DFT results

Crystal; Symmetry; Theory; Largest principal effective mass of holes [m_0]; Vertical energy spacing from the valence band edge to the next band below [eV]; Minimum energy separation to the next conduction band for states near the CBM [eV]; Smallest energy separation to the next band among states near the valence band maximum [eV]
CaMg4O5; R-3m; a calculation of effective masses (r2SCAN on HSE06's structure, without spin-orbit coupling); 2.97; 0.10; 3.73; 0.02